DFT results

Pd3SiTe5 [P31m] by DFT-r2SCAN → compression modulus 33 GPa
HfTaSi [P-62m] by DFT-r2SCAN → compression modulus 177 GPa
C6Cl4Sb2Ti9 [C2/m] by DFT-r2SCAN → compression modulus 105 GPa
CuV3O8 [P-1] by r2SCAN+rVV10 → compression modulus 62 GPa